Calculated properties

Task: estimate the SCAN0 result for CrSiO3 [No. 51] (uud state).
Answer: theoretical band gap 4.42 eV

Q: What does HSE06 hybrid DFT give for RuPd2NiSi4 [Pm] (+1% uniaxial strain along [010])?
A: The theoretical band gap is 0.00 eV.

Q: What does r2SCAN meta-GGA give for PbGe3 [P-4m2] (+1% biaxial strain in the (110) plane)?
A: The volume is 27.4 Å³/atom.

Q: What does HSE06 hybrid DFT give for HfCo2NiSi5 (hafnium cobalt nickel silicide) [No. 156] (+1.6% [0001] uniaxial strain)?
A: The density of states within about 0.2 eV of the Fermi level is 0.258 states/eV per atom.

Q: What does r2SCAN meta-GGA give for AlAgF6 (aluminum silver fluoride) [No. 148]?
A: The lattice constant a is 4.900 Å, the lattice constant c is 13.53 Å, the density is 4.405 g/cm³, the mean distance to the nearest neighbour is 1.842 Å, the shortest distance from F to its first shell of neighbours is 1.807 Å and the longest distance from F to its first shell of neighbours is 1.807 Å.

Q: What does PBEsol+DMFT give for C6Br4O6Ru2 [C2/m]?
A: The largest lasting moment of a d shell in the paramagnet is 0.050 μB and the largest instantaneous moment of a d shell is 1.402 μB.

Q: What does DFT-LDA give for Na3SF [No. 221]?
A: The volume is 16.0 Å³/atom.

Task: estimate the MACE-MPA-0 (machine-learned potential) result for Hf3WSi2C6 [No. 156].
Answer: lowest optical phonon at the zone centre (negative if imaginary) 24.18 cm⁻¹

Q: What does DFT (PBEsol) give for Pd2As [Cmc21] (-1.2% biaxial strain in the (001) plane)?
A: The density of states within about 0.4 eV of the Fermi level is 0.356 states/eV per atom, the energy relative to the unstrained cell is 2.357 meV/atom and the mean in-plane stress, positive in tension is -2.115 GPa.

Q: What does r2SCAN meta-GGA give for Fe5Pt3 [I4/mmm]?
A: The density of states within about 0.2 eV of the Fermi level is 0.796 states/eV per atom, the spin polarisation near the Fermi level is -63.96 %, the shear modulus (Hill average) is 37.77 GPa, the Young's modulus (Hill average) is 106.7 GPa, the elastic constant C11 is 238.3 GPa and the elastic constant C12 is 192.8 GPa.

Q: What does PET-OMat-S (machine-learned potential) give for intermetallic IrCo4Ag3 [No. 156]?
A: The volume is 14.0 Å³/atom.

Task: estimate the HSE06 hybrid DFT result for Zr5Cd2C3 [R-3m].
Answer: formation energy -0.75 eV/atom